Simulation summary

ωB97M-V//ωB97X-D3(BJ) predicts that gaseous HfOCl2 (name: dichlorooxohafnium) has an O 2p contribution to the orbital from which the electron is removed in vertical ionisation of 72 %, a Cl 3p contribution to the orbital from which the electron is removed in vertical ionisation of 19 %, a Hf 5d contribution to the orbital from which the electron is removed in vertical ionisation of 7 % and a r_rms of the orbital vacated on vertical ionisation of 1.6 Å.
transition-state theory on ωB97M-V//r2SCAN+rVV10 predicts that the reaction O-[C4H12NSi]* + RuCp2 → O-Ru(C5H5)* + [C4H12NSi]C5H5 (RuCp2 = bis(cyclopentadienyl)ruthenium) at a full inhibitor layer of bis(dimethylamino)dimethylsilane (bound by SiMe2(NMe2)2 + H* → SiC4H12N* + C2H7N; 2.1 per nm²), less one molecule per cell, on amorphous SiO2 surface bearing 4.1 OH groups per nm² (in-plane cell area 1.45 nm², pressure of the gas 10 Pa) (remark: not checked against measurements; a higher saddle may lie on the way; from a constrained structure, not a true saddle; one patch of a glass that a learned potential made; the reference layer relaxed to a lower form; the slab has a lower form; with estimated vibrations) has a common logarithm of the net per-site reaction rate in s⁻¹ at 150 °C, competition from other reactions ignored of -37.7, a common logarithm of the net per-site reaction rate in s⁻¹ at 250 °C, competition from other reactions ignored of -30.7 and a common logarithm of the net per-site reaction rate in s⁻¹ at 350 °C, competition from other reactions ignored of -25.9.
rev-vdW-DF2 gives the reaction CH2NH2* → CH2NH* + H* on Al/Co-terminated CoAl(110) (remark: this method missed its lab check) a forward barrier Ea,fwd, referenced to the adsorbed reactant of 0.80 eV.
HSE06 (relaxed in HSE06) gives interstitial O2 in a-InGaZnO4 (cooling rate 270 K/ps) (next to a void, where at charge 0 it settles as triplet-state O2, both O atoms lacking metal bonds, Fermi level at the bottom of the conduction band, O2 gas as the reference state) (remark: a learned potential made the glass; not checked against measurements, and a related check on crystals missed; without dispersion; one site in one model) a charged-state formation energy (q = 0) of 0.15 eV, a charged-state formation energy (q = -1) of -0.14 eV and a charged-state formation energy (q = -2) of -0.39 eV.
PBE0-D3(BJ) predicts that the gas-phase reaction BiBr → Bi + Br (remark: spin-orbit coupling is treated only roughly) has a R(Bi-Br_LG) in the reactant, LG = leaving group of 2.574 Å, a total WMBO to the leaving ligand of 1.05, a relaxed bond stiffness (inverse compliance) of the bond being cleaved of 176 N/m, a Bader fragment charge of the leaving ligand before dissociation of -0.47 e and an electronic dissociation energy to frozen fragments of 269 kJ/mol.
RPBE//rev-vdW-DF2 predicts that CH3O adsorbed on the Ru(0001) surface with 1.3 preadsorbed EtCp ligands per nm² (1.59 nm² of surface per periodic cell) (remark: the same calculation in rev-vdW-DF2 missed its lab check on clean surfaces; the clean surface's cell may differ in width) has a ΔE_ads relative to the clean surface (positive = weaker adsorption) of 0.26 eV.
PBEsol ΔSCF on r2SCAN+rVV10 geometries gives a surface O atom (bonded to H and Al, and to Ta of the adsorbate; donating an H bond to O; 0.8 Å above the adsorbate-free surface's top heavy atom) beside intact adsorbed TaCl5 on (0001)-oriented α-Al2O3 with its surface hydroxylated to 15.3 bridging OH per nm² (coverage = 0.73/nm2) (remark: its lab check passed, but had no case like this; a bond of the surface opens) an O 1s core-level binding energy (CLBE, from the surface's pre-adsorption vacuum level, aligned to one measured peak) of 535.81 eV and an O 1s CLS relative to the substrate component of 1.47 eV.
rev-vdW-DF2 with spin-orbit coupling predicts that a MoS2/CuInP2S6 heterostructure (monolayer on polar monolayer) ((2×2)/(1×1) heterostructure, polar layer lattice-matched by strain and polarized away from the MoS2 on its Cu-free face) (remark: not checked against measurements) has a valence band maximum relative to the vacuum above (at K in the supercell's folded zone) of -6.094 eV, a fraction of the VBM state localized on layer 1 from the bottom of 0.00 %, a fraction of the VBM state localized on layer 2 from the bottom of 100 %, an EC(supercell Γ) − E_vac(top) of -5.307 eV, a contribution of layer 1 from the bottom to the conduction band minimum of 95 % and a contribution of layer 2 from the bottom to the conduction band minimum of 5 %.
B2GP-PLYP-D3(BJ)//ωB97X-D3(BJ) predicts that gas-phase CHFClBr fragmenting into CHFCl and atomic bromine (remark: not checked against measurements) has a bond dissociation energy (BDE) at 0 K of 2.65 eV.
rev-vdW-DF2 gives the dissociation of adsorbed SiHF into adsorbed SiH and F on the Si-terminated (111) surface of C54-phase TiSi2 with 17.6 preadsorbed Si atoms per nm² (1.36 nm² of surface per periodic cell) (remark: the layer has a lower arrangement that the search missed; the surface itself rearranges; the layer rearranges into a lower form than its reference; the search may have missed a lower arrangement of the layer) a dTS(F-Si), breaking bond of 1.91 Å, a magnitude of the imaginary vibrational wavenumber at the saddle point, slab kept rigid of 193 cm⁻¹, a Bader charge on the adsorbate in the transition state (net) of -0.29 e and a ZPE difference between transition state and initial state of -0.04 eV.
B2GP-PLYP-D3(BJ)//ωB97X-D3(BJ) gives the gas-phase dissociative ionization e⁻ + TiO(OH)2 → TiO(OH)⁺ + OH + 2 e⁻ (remark: not checked against measurements) a 0 K thermochemical threshold energy of 12.27 eV.
rev-vdW-DF2 predicts that a vacancy at a Se site in free-standing monolayer puckered SnSe (remark: one charge is never the lowest in HSE06 (negative U); such values missed their lab check) has a charge-state transition level (0/1-) referenced to the VBM of 0.96 eV, a charge-state transition level (0/1-) under the CBM of 0.05 eV and a charge-state transition energy E(0/-1) on the absolute vacuum scale of -3.57 eV.
PBEsol on rescaled r2SCAN geometries (VASP) gives interstitial Li at the quadruple Shockley stacking fault (4,4) on (0001) in SiC [P63mc] (4H polytype, Zhdanov numbers counted towards the Si face, charge +1, relative to its lowest site in the bulk on the polar fault's lower-energy side) (remark: not checked against measurements; uncertain by about 0.01 eV from the potential step across the fault) a site energy at 2.2 Å from the fault center toward the anion face, next to 4 C of 0.120 eV and a site energy at 4.7 Å from the fault center toward the anion face, next to 4 C of 0.063 eV.
CCSD(T)//ωB97X-D3(BJ) gives the gas-phase dissociative electron attachment e⁻ + BH2(NHMe) → BH2⁻ + NHMe (remark: not checked against measurements; a ground state's spin is unsure) a 0 K thermochemical threshold energy of 5.59 eV.
DFT-r2SCAN predicts that the 15 O atoms (those within 4 Å of the defect) at an O vacancy holding one H (charge +1; as H on metal; the missing O was bonded to 1 In and 2 Ga; nearest metals Ga at 1.9 Å, Ga at 1.9 Å, In at 2.7 Å, Zn at 3.4 Å and In at 3.5 Å) in amorphous In-Ga-Zn-O (In:Ga:Zn = 1:3:2) (remark: not checked against measurements; a learned potential made the glass; without the cell's charged background, about 0.2 eV higher per unit of positive charge) has a mean initial-state O 1s core-level shift (CLS) in binding energy vs. the same atoms without the defect of 0.13 eV.
LC-ωPBE-D3(BJ)/SMD//B3LYP-D4 predicts that the aqueous Al(OH)2(H2O)-NHAl(OH)2(H2O) + Cl⁻ reaction (Al–N cleavage, AlN cluster model) (3 additional explicit water molecules, 1 M etchant, pathway in which the metal first binds the incoming group) (remark: this method missed its lab check; in ωB97M-V/SMD it lies below a neighboring minimum, so is no barrier from that side; includes the metal's uptake of water; the metal may hold too few waters; forms with a further bridge, which can be much lower, were left out) has an activation free energy from the separated reactants to the first transition state (Al–Cl bond formation) at 25 °C of 14.5 kJ/mol.
DFT-PBEsol predicts that a cluster of 5 Pt atoms on graphene (lowest total energy among the structures sampled, no cluster-surface reaction) (remark: the same calculation in r2SCAN+rVV10 missed its lab check) has an island binding energy per atom with respect to well-separated adatoms (> 0 if bound) of 1.74 eV, an E_detach (one atom to an isolated adatom) of 2.58 eV, a per-atom energy with the bulk metal as zero of 2.56 eV and a binding energy relative to separate adsorbed clusters of 3 and 2 atoms (positive if bound) of 3.36 eV.
CCSD(T)//ωB97X-D3(BJ) gives the gas-phase dissociative electron attachment e⁻ + BH3(py) → BH2(py)⁻ + H (py: pyridine) (remark: not checked against measurements) a 0 K thermochemical threshold energy of 2.49 eV.
r2SCAN+rVV10 predicts that one lead atom on an unsupported 1H-phase WSe2 monolayer with one selenium vacancy on the upper side (initial adsorption site, atom arriving from below) has a net atomic charge of Pb from Bader analysis of 0.20 e, a local magnetic moment on the Pb atom from Hirshfeld partitioning of 1.46 Bohr magnetons, a net spin magnetization of 2 Bohr magnetons and a nearest-neighbour Pb–Se distance of 2.79 Å.
HISS gives extra H atom at an interstitial site near the amorphous Al2O3/amorphous SiO2 interface (4.9 Å from interface 2 in a-Al2O3, bonded to 1 O for q = +1 and to 2 Al for q = -1) (remark: one site in one model; a metastable level in HSE06; includes a wider rearrangement of the stack; the H stays a proton, with its electrons on the stack's own atoms; not converged with the cell's size; the same calculation in HSE06 missed its lab check) a trap energy ET − EV for the 0/-1 transition, with respect to the a-Al2O3 valence band of 2.57 eV.
transition-state theory on r2SCAN+rVV10 predicts that one HF molecule in amorphous Si4O5N2 network (at one supercell's bottleneck, with a closest H–O contact of 1.43 Å and its centre 1.86 Å from the nearest atom of the empty host) (remark: not checked against measurements; a learned potential made the glass; for the intact gas, which may also react with the glass; the gas reacts beyond the saddle; uncertain by an order of magnitude or more; a real film may be far more permeable) has a log10 permeability coefficient (mol m⁻¹ s⁻¹ Pa⁻¹) for that cell at 200 °C, dilute gas of -17.9, a log10 permeability coefficient (mol m⁻¹ s⁻¹ Pa⁻¹) for that cell at 400 °C, dilute gas of -17.1 and a log10 permeability coefficient (mol m⁻¹ s⁻¹ Pa⁻¹) for that cell at 900 °C, dilute gas of -16.1.
r2SCAN with spin–orbit coupling gives Y2Rh3Ge [R-3m] (remark: not checked against measurements) a square of the intraband plasma energy along the a axis of 11.9 eV² and a (ħω_p,c)² of 32.4 eV².
LAK on r2SCAN geometries predicts that a Zn atom (bonded to 4 O; 3.74 Å from the defect) at interstitial H (charge +1; as a hydroxyl; nearest metals Zn at 2.3 Å, Zn at 2.4 Å, Zn at 2.5 Å, Zn at 2.6 Å and Zn at 2.7 Å) in amorphous indium zinc oxide with an atomic In:Zn ratio of 1:3 (remark: such values missed their lab check; a learned potential made the glass) has a ⁶⁷Zn quadrupolar coupling constant C_Q of 16.1 MHz.
r2SCAN ΔSCF gives a carbon substitutional on oxygen neighboring an oxygen vacancy defect in monoclinic HfO2 [P21/c, no. 14] (charge 0, on the O site with 3 Hf at 2.04 to 2.14 Å and the O site with 4 Hf at 2.14 to 2.25 Å, atom: O with 4 Hf at 2.03 to 2.28 Å, 4.1 Å from the defect) (remark: such values missed their lab check) an O 1s binding energy shift with respect to the corresponding site in the pristine bulk of 0.41 eV, a ΔEB(O 1s) relative to the perfect-crystal O site average of 0.65 eV, an O 1s initial-state CLS vs. the equivalent site in defect-free bulk of 0.40 eV and a final-state relaxation contribution to the O 1s BE shift from the perfect-lattice value at the same site of 0.01 eV.